Computed values

According to MS2, Zr3TiTa2Ge4 (space group Amm2) (remark: doubtful: it includes the strain energy of another functional's geometry) has a mixing enthalpy with respect to P4/mbm Ti2TaGe2 and P4/mbm Zr2TaGe2 of 15.31 meV per atom.